Calculated properties

We ran r2SCAN on r2SCAN+rVV10 geometries on a free-standing (-111) slab of monoclinic (P21/c) HfO₂ with 6 cation layers (2 H₂O adsorbed on each face and 2 La for Hf with 1 V_O, all per 44 Å² cell, dopants mid-slab) (remark: not checked against measurements; sensitive to the arrangement of H) and found that its absolute change in vacuum-level offset upon doping is 0.32 eV.